First-principles data

With r2SCAN, we obtain for TaW2N3 (space group R32) a basal-plane ρ_e-ph at 300 K of 31.97 μΩ-cm, a ρ_ph(300 K) along c of 27.86 μΩ-cm, a dimensionless electron–phonon coupling λ_el-ph of 1.327 and an electronic mean free path at T = 300 K of 2.420 nm.

With SOGGA, we obtain for Mg2Zn4S5Te (space group P3) an electron effective mass of 0.17 m0.

With HSE06, we obtain for Ba2CuAuO4 (space group P4/mmm) ((100)-plane biaxial strain: -2%) (remark: doubtful: the cells may be in different spin or electronic states, so their differences needn't come from the stated change) a largest local magnetic moment (spin contribution) of 0.154 μB and an energy relative to the unstrained structure of 17.49 meV per atom.

Calculations on In3N2 (space group C2/m) with LDA yield a N(E) within ~0.4 eV of E_F of 0.134 states/eV per atom.